We ran r2SCAN on Ag5Y4Ca [P4/mmm] and found that its nearest neighbours (Y–Ag) is 3.08 Å and its nearest neighbours (Ca–Ag) is 3.25 Å.